*SiCl3OCH3 → *CH3O + *SiCl3 on the Si-terminated (10-12) facet of TaSi2 by harmonic transition-state theory on optB88-vdW//rev-vdW-DF2 (remark: the same calculation in rev-vdW-DF2 missed its lab check on barriers; DFT didn't follow the whole path) => base-10 logarithm of the forward reaction rate constant in s⁻¹ at 200 °C 6.1, base-10 logarithm of the forward reaction rate constant in s⁻¹ at 300 °C 6.9, base-10 logarithm of the forward reaction rate constant in s⁻¹ at 400 °C 7.5, base-10 logarithm of the per-site reverse rate constant in s⁻¹ at 300 °C and unit coverages 1.2, log10 of the reactive sticking coefficient at 300 °C -4.9
Mo(NH2)(OH) adsorbed on the Mo/N-terminated (001) surface of β-Mo2N by rev-vdW-DF2 (remark: the program warned about an electronic state) => shortest molybdenum-molybdenum bond from adsorbate to surface 2.29 angstrom, d_min(N–Mo), adsorbate N to surface Mo 2.17 angstrom, d_min(O–Mo), adsorbate O to surface Mo 2.15 angstrom, Mo–N bond distance in the adsorbate 2.09 angstrom, N–H bond distance in the adsorbate 1.03 angstrom, Mo–O bond distance in the adsorbate 2.05 angstrom
gaseous HfCp2Cl2, 10 Pa in 100 Pa N2 by unimolecular rate theory on PBE0-D3(BJ) (remark: the same calculation in ωB97M-V missed its lab check on main-group rates) => log10 of an upper bound on the summed rates of all one-step unimolecular decomposition channels in s⁻¹ at 100 °C -31.1, log10 of an upper bound on the summed rates of all one-step unimolecular decomposition channels in s⁻¹ at 200 °C -20.2, log10 of an upper bound on the summed rates of all one-step unimolecular decomposition channels in s⁻¹ at 300 °C -13.0, log10 of an upper bound on the summed rates of all one-step unimolecular decomposition channels in s⁻¹ at 400 °C -8.1, temperature at which the upper bound on the total single-step unimolecular decomposition rate constant reaches 0.01 s⁻¹ 585 °C
polar Pca2₁ phase of ZrO2 with 6.25 cat.% Sc and compensating vacancies on 1.56% of O sites, (111) layer under equibiaxial strain of +3%, one Zr30Sc2O63 special quasi-random cell, domain-wall-free polarization reversal through the tetragonal phase by LDA (remark: not checked against measurements; the polar phase is strongly distorted; the tetragonal structure is distorted) => energy offset of the reversed-polarization state from the starting state, without dopant migration 10.0 meV per formula unit, spontaneous polarization P_s (half the switched charge along c) 41.6 μC cm⁻²
wurtzite Al0.67Sc0.33N doped with 8.33% Y on the cation sites, (0001) film, +1% biaxial strain, one Al28Sc16Y4N48 SQS by r²SCAN (remark: the same calculation in r2SCAN+rVV10 missed its lab check) => kt² 25.8 %
bare (0001) face of ruthenium, reaction [C5H6O2]H* + Ru(EtCp)(dmpd) → [C5H6O2]Ru(EtCp)* + Hdmpd (Ru(EtCp)(dmpd) = (2,4-dimethylpentadienyl)(ethylcyclopentadienyl)ruthenium) at a full inhibitor layer of acetylacetone (enol) (bound by Hacac → C5H7O2* + ½ H2; 2.5 per nm²), 1.57 nm² periodic slab model by optB88-vdW//r2SCAN+rVV10 (remark: not checked against measurements) => adsorbed-product state energy with respect to the isolated reactants -0.25 eV, overall energy change of reaction from isolated reactants to isolated products 0.67 eV
β-ZrF4(100) surface, top Zr atom (originally bonded to 6 F) carrying 4 acac (the surface has 4 F fewer), in-plane supercell area: 1.54 nm2 by r2SCAN+rVV10 (remark: a state may be metastable; crowded by its periodic images) => Bader charge of the Zr atom 2.77 e, total Bader charge of the ligands -2.37 e, outward displacement of the Zr atom 1.75 angstrom, shortest bond distance from the Zr atom to the surface 2.16 angstrom, number of surface bonds retained by the Zr atom 2
hydroxylated anatase TiO2(001) (4.7 nm⁻² terminal OH) with 6.2 nm⁻² adsorbed HCl, reaction HCl(g) → HCl(surface, split or whole), in-plane supercell area: 1.28 nm2 by r2SCAN+rVV10 (remark: not checked against measurements) => mean reaction energy between zero coverage and this coverage -0.92 eV, mean energy of reaction for raising the coverage from 4.7 per nm² to this value -0.41 eV
Cu2O(100) with 5.6 bridging OH/nm² (model of native copper oxide), reaction Ru(chd)(CO)3 → C9H7O3Ru* + H* (by C-H scission; Ru(chd)(CO)3 = tricarbonyl(1,3-cyclohexadiene)ruthenium), 1.43 nm² periodic slab model by optB88-vdW//r2SCAN+rVV10 (remark: r2SCAN+rVV10 missed its lab check on barriers; a lower path may exist) => energy barrier with respect to the adsorbed state 1.99 eV, transition-state energy referenced to the reactants at infinite separation 1.19 eV
Cl-substituted AlN(0001) (1.0 NH2 replaced per nm², top Al initially 75% NH2-capped and 25% NH3-capped), in-plane supercell area: 1.00 nm2 by r2SCAN+rVV10 (remark: the polar slab has an unscreened field) => change in the vacuum level from the unmodified surface, with potentials aligned deep in the slab 0.53 eV
InGaZnO4 (amorphous, quench rate = 3 K/ps), O atom (bonded to 3 In and 1 Ga; 3.27 Å from the defect) at interstitial H (charge -1; as a hydroxyl; nearest metals Ga at 2.4 Å, Ga at 2.4 Å, In at 2.6 Å, In at 2.7 Å and In at 2.9 Å) by HSE06 on r2SCAN geometries (remark: such values missed their lab check; a learned potential made the glass; metals trap two of the electrons, and in HSE06 such forms are almost never as stable as charge +1) => C_Q (e²qQ/h) of ¹⁷O 1.50 MHz
one NH3 molecule on free-standing monolayer h-BN with a triangular nine-atom hole (six B and three N) whose 9 rim atoms each carry one H by r2SCAN+rVV10 (remark: r2SCAN+rVV10 missed its lab check on the few such cases measured) => adsorption energy at the physisorption minimum (negative for binding) -0.430 eV, permeation barrier from the physisorbed state 0.20 eV